Within PET-MAD, by classical dynamics, tetragonal C₂TaTi (I4₁/amd, no. 141) (temperature: 1600) is found to have a mean linear thermal expansion coefficient from 300 to 1600 K by molecular dynamics with a universal interatomic potential of 8.4 ppm/°C.